At the r²SCAN+rVV10 level, HBr-adsorbed rutile TiO2(110) (surface density 7.8 HBr nm⁻², no preadsorbed species) (lateral cell area of 1.15 nm²) (remark: a rebuilt layer, which a real surface needn't reach; from a provisional projection; sensitive to the slab's thickness) shows an initial-state average ICOHP of the back bonds to O left unbroken, for surface Ti that gains 1 added Br neighbors of -4.24 eV and an ICOHP_avg,after of retained Ti–O back bonds for surface Ti coordinated by 1 added Br of -4.22 eV.

According to r²SCAN+rVV10, amorphous Al2O3 with 2.7 HBr nm⁻² adsorbed on the clean surface (lateral cell area of 1.11 nm²) (remark: a rebuilt layer, which a real surface needn't reach; from a provisional projection; one patch of a glass that a learned potential made) has an initial-state average ICOHP of the back bonds to O left unbroken, for surface Al that gains 1 added Br neighbors of -6.51 eV and an ICOHP_avg,after of retained Al–O back bonds for surface Al coordinated by 1 added Br of -5.28 eV.